First-principles data

## YInHfTe5 [P1]
r2SCAN+rVV10 results
D_calc: 6.15 g/cm3
energy relative to competing phases: 46 meV atom⁻¹
cohesive energy per atom: 4.25 eV/atom
electronic DOS g(EF): 0.13 per eV per atom

## SnMoO₃ [P2₁/c]
r2SCAN+rVV10 results
D_calc: 6.23 g/cm3
energy relative to competing phases: 51 meV atom⁻¹
cohesive energy per atom: 5.43 eV/atom
electronic DOS g(EF): 0.16 per eV per atom

## lithium aluminum oxide [I4̄2d]
r²SCAN results
D_calc: 2.72 g/cm3
energy relative to competing phases: 30 meV atom⁻¹
cohesive energy per atom: 5.65 eV/atom
expt.: LiAlO2 (γ, P41212): density 2.55 g/cm³

## Al2V2O7 [P-1]
r²SCAN results
D_calc: 4.32 g/cm3
energy relative to competing phases: 55 meV atom⁻¹
cohesive energy per atom: 6.20 eV/atom

## scandium monoboride [I4₁/amd]
r²SCAN results
D_calc: 3.15 g/cm3
energy relative to competing phases: 163 meV atom⁻¹
cohesive energy per atom: 5.62 eV/atom
electronic DOS g(EF): 0.47 per eV per atom

## ScSi₂O₆ [P3]
r²SCAN results
D_calc: 2.63 g/cm3
energy relative to competing phases: 89 meV atom⁻¹
cohesive energy per atom: 6.40 eV/atom

## Nd₂Pd₃Sb₄ [Cmce]
r2SCAN+rVV10 results
D_calc: 9.04 g/cm3
energy relative to competing phases: 71 meV atom⁻¹
electronic DOS g(EF): 0.53 per eV per atom

## Ba₂Ag₂WTe₅ [P1̄]
r²SCAN results
D_calc: 6.77 g/cm3
energy relative to competing phases: 54 meV atom⁻¹
cohesive energy per atom: 3.78 eV/atom
electronic DOS g(EF): 0.08 per eV per atom

## HoNiPb5 [Pmm2]
r²SCAN results
D_calc: 11.02 g/cm3
energy relative to competing phases: 34 meV atom⁻¹
electronic DOS g(EF): 0.74 per eV per atom

## ordered NiSb₀.₅P₀.₅ [P6̄m2]
r2SCAN+rVV10 results
D_calc: 7.66 g/cm3
energy relative to competing phases: 142 meV atom⁻¹
cohesive energy per atom: 4.30 eV/atom
electronic DOS g(EF): 0.37 per eV per atom

## CuWO₃ [C2/m], treated as non-magnetic
r²SCAN results
D_calc: 7.29 g/cm3
cohesive energy per atom: 5.85 eV/atom
electronic DOS g(EF): 0.139 per eV per atom

## silicon monoselenide [C2/m]
r2SCAN+rVV10 results
D_calc: 3.37 g/cm3
energy relative to competing phases: 41 meV atom⁻¹
cohesive energy per atom: 4.10 eV/atom

## Na11BiSn4O16 [P2]
r2SCAN+rVV10 results
D_calc: 5.10 g/cm3
energy relative to competing phases: 38 meV atom⁻¹

## Mn4Os2Zn2C [P4/mmm]
r²SCAN results
D_calc: 10.69 g/cm3
energy relative to competing phases: 114 meV atom⁻¹
cohesive energy per atom: 4.39 eV/atom
electronic DOS g(EF): 0.68 per eV per atom

## Li2Rh [Fm-3m]
r²SCAN results
D_calc: 4.10 g/cm3
energy relative to competing phases: 653 meV atom⁻¹
cohesive energy per atom: 2.37 eV/atom
electronic DOS g(EF): 0.58 per eV per atom

## ordered Ba₀.₂₅Sr₀.₇₅AgBi [P3̄m1]
r2SCAN+rVV10 results
D_calc: 7.62 g/cm3
energy relative to competing phases: 0 meV atom⁻¹
cohesive energy per atom: 3.30 eV/atom
electronic DOS g(EF): 0.01 per eV per atom

## TiMnSi₂ [Pbam], treated as non-magnetic
r²SCAN results
D_calc: 5.13 g/cm3
cohesive energy per atom: 4.84 eV/atom
electronic DOS g(EF): 0.758 per eV per atom

## MgNb₃Mn₃Be₅ [P3m1]
r²SCAN results
D_calc: 5.65 g/cm3
energy relative to competing phases: 138 meV atom⁻¹
cohesive energy per atom: 4.16 eV/atom
electronic DOS g(EF): 0.59 per eV per atom

## CaAgCoF6 [Pca21]
r2SCAN+U results
D_calc: 4.59 g/cm3
energy relative to competing phases: 17 meV atom⁻¹

## Ta3SiBi2 [P-1]
r2SCAN+rVV10 results
D_calc: 12.31 g/cm3
energy relative to competing phases: 64 meV atom⁻¹
cohesive energy per atom: 6.08 eV/atom
electronic DOS g(EF): 0.36 per eV per atom

## Na2CoSn5 [C2]
GGA-PBEsol results
D_calc: 5.80 g/cm3
energy relative to competing phases: 136 meV atom⁻¹
electronic DOS g(EF): 0.46 per eV per atom

## NiInGe [I4₁/acd]
r²SCAN results
D_calc: 8.20 g/cm3
energy relative to competing phases: 33 meV atom⁻¹
cohesive energy per atom: 3.80 eV/atom
electronic DOS g(EF): 0.32 per eV per atom

## NiIn₂Sb₃ [C2/c]
r2SCAN+rVV10 results
D_calc: 7.39 g/cm3
energy relative to competing phases: 98 meV atom⁻¹
cohesive energy per atom: 3.22 eV/atom
electronic DOS g(EF): 0.10 per eV per atom

## InVO₃ [P2/c]
r2SCAN+U results
D_calc: 6.20 g/cm3
energy relative to competing phases: 50 meV atom⁻¹